Computed values

We ran DFT-PBEsol on Rb3KZn2Sn2 (Pm) and found that its electron effective mass is 0.53 m0.

We ran r²SCAN+D3(BJ)-ATM+SOC on RbGaF3 (P-1) (remark: doubtful) and found that its electron effective mass is 1.11 m0.

We ran HSE06+D3(BJ) on an ultrathin sheet of InSb3S2Te4 (P1) (1L) and found that its electron effective mass is 0.49 m0.

When an ultrathin sheet of TiSnPtS6 (R3) (1L) is calculated with rVV10, the electron effective mass is 1.00 m0.

When Li4SiGeS6 (Cm) is calculated with PBEsol+D3(BJ), the electron effective mass is 0.44 m0.

When Rb2HgGeSe4 (I-42m) is calculated with r²SCAN+D3(BJ)+SOC, the electron effective mass is 0.48 m0.

We ran DFT-PBEsol on InGa4P5 (I-4m2) and found that its electron effective mass is 0.17 m0.

When LaH2Cl (R-3m) is calculated with TASK, the electron effective mass is 2.60 m0.

When In4PAs3 (Pmn21) is calculated with DFT (r2SCAN) (remark: doubtful: the gap is so narrow that the bands may be inverted), the electron effective mass is 0.02 m0.

When BaCaAs2 (P-62m) is calculated with DFT (r2SCAN) (remark: doubtful: the gap is so narrow that the bands may be inverted), the electron effective mass is 0.27 m0.

We ran DFT (LDA) on Y2CdZnAs2O2 (P-4m2) and found that its electron effective mass is 0.14 m0.

When Na4MgSiGeSe6 (P1) is calculated with DFT-PBEsol, the electron effective mass is 0.67 m0.

We ran DFT (LDA) on an ultrathin sheet of Mo3S3SeTe2 (Cm) (1L) and found that its electron effective mass is 0.68 m0.

When Al5Ga3P4As4 (Cm) is calculated with HSEsol, the electron effective mass is 0.25 m0.

We ran HISS on ZnMoN2 (P63/mmc) and found that its electron effective mass is 0.51 m0.

We ran SCAN+rVV10 on HgB2SnO6 (R-3) and found that its electron effective mass is 0.43 m0.